formula, case, method, remark, "transition-state destabilisation relative to the clean surface, both energies referenced to the gas (positive = less stable) [eV]"
cleavage of SiH2Cl2* into SiH2Cl* + Cl* on a NbSi2(10-12) slab terminated by Si and pre-covered by 7.8 CH3 per nm², in-plane cell area 1.53 nm², r2SCAN+rVV10//rev-vdW-DF2, "the same calculation in rev-vdW-DF2 missed its lab check on clean surfaces' barriers; the surface itself rearranges; the layer rearranges into a higher form than its reference, and a lower one may exist; may include a further rebuilding of the surface; it binds differently on the clean surface", 1.43
the reaction AlH3(N(CH3)3)* → AlH2(N(CH3)3)* + H* on Rh(111) precovered with 2.5 Me-amd per nm², "1.57 nm² cell, Me-amd: N,N'-dimethylacetamidinate", optB88-vdW//rev-vdW-DF2, the same calculation in rev-vdW-DF2 missed its lab check on clean surfaces' barriers; the clean surface's cell may differ in width, 0.76
"Pt(CH2CHCH2)2* → Pt(CH2CHCH2)(CH2CHCH)* + H* step on PtSi(011) with Si termination, axes b < a < c, and 17.7 Pt per nm² preadsorbed", in-plane cell area 1.58 nm², r2SCAN+rVV10//rev-vdW-DF2, the same calculation in rev-vdW-DF2 missed its lab check on clean surfaces' barriers; DFT didn't follow the whole path; it binds differently on the clean surface, 1.14
"elementary step SiH4(ads) → SiH3(ads) + H(ads) on CsCl-structured RuSi(110) terminated by both Ru and Si, at a trimethylenemethane precoverage of 2.1 nm⁻²", "0.97 nm² cell, tmm: trimethylenemethane", optB88-vdW//rev-vdW-DF2, the same calculation in rev-vdW-DF2 missed its lab check on clean surfaces' barriers; the clean surface's value is doubtful, -0.17